Computed values

Rb2Li2SiO4 (P-1)
functional: r²SCAN
magnetic moment: 0.00 μB/atom

Mg2(CN2)Cl2 (P-3m1)
functional: r²SCAN
magnetic moment: 0.00 μB/atom

Pb3ZnW3O12(OH)2 (R-3m)
functional: r²SCAN
magnetic moment: 0.00 μB/atom

Na2PdP2 (Cmcm)
functional: r2SCAN+rVV10
magnetic moment: 0.00 μB/atom